First-principles data

Task: estimate the GGA-PBEsol result for Ag1 Cu1 (Pm-3m) (remark: without LO-TO splitting).
Answer: highest optical phonon frequency at Γ 202 cm-1